Computed values

1. AlMe3 adsorbed on bare TiN(100), coverage 0.86 per nm², intact: r2SCAN+rVV10 net Bader charge on the adsorbate 0.03 e, work function change on adsorption 0.30 eV